* Ag2CuAlTe4 (space group I-4): TM (remark: doubtful: it includes the strain energy of another functional's geometry) formation energy per atom -0.02 eV/atom
* Zr3PtNiCuAl3 (space group #174): HSE06 hybrid DFT formation energy per atom -0.80 eV/atom